Within detailed balance with unit sticking on optB88-vdW//rev-vdW-DF2, BHCl2 adsorbed on Mo(110) (remark: the same calculation in rev-vdW-DF2 missed its lab check on binding energies) is found to have a log10 of the desorption rate constant in s⁻¹ (200 °C) of -7.0, a log10 of the desorption rate constant in s⁻¹ (300 °C) of -2.8 and a log10 of the desorption rate constant in s⁻¹ (400 °C) of 0.1.